Computed values

Compound & Symmetry & Case & Theory & Remark & O 1s binding-energy shift from the defect-free crystal in the initial-state approximation (average of 2 atoms 2.0 Å from the defect center) [eV] & O 1s binding-energy shift from the defect-free crystal in the initial-state approximation (average of 2 atoms 2.2 Å from the defect center) [eV] & Initial-state O 1s core-level binding-energy shift relative to the perfect crystal (single atom 3.0 Å from the defect center, lower value of the 2 inequivalent sites at that distance) [eV] & Initial-state chemical shift of the oxygen 1s binding energy, referenced to the perfect lattice, for the atom with the higher value of 2 distinct kinds lying 3.0 Å from the centre of the defect [eV] & ΔEB(O 1s) w.r.t. perfect bulk (initial-state approx., 1 atom, 3.1 Å from defect center) [eV] & ΔEB(O 1s) w.r.t. perfect bulk (initial-state approx., 1 atom, 3.3 Å from defect center) [eV] \\
\hline
monoclinic hafnia & P21/c & O-site vacancy next to an Al atom occupying a Hf lattice site (V_O–Al_Hf), defect charge -1, O site with CN = 4, host d(O–Hf) = 2.14–2.25 Å & r²SCAN & such values missed their lab check & -0.41 & -0.42 & -0.39 & -0.18 & -0.23 & -0.83 \\